First-principles data

crystal	space group	system	functional	result
Ti2V3CrB2C4	Amm2	-	DFT (PBEsol)	bulk modulus 289 GPa
MoW18NS34	P3m1	-	r2SCAN+rVV10	volume 17.8 Å³/atom
Cu3Sb	P63/mmc	(11-20) surface	r2SCAN+rVV10	surface energy 1.00 J/m2
Ba3BeO4	R-3c	-	r2SCAN meta-GGA	shear modulus 32 GPa; Young's modulus 83 GPa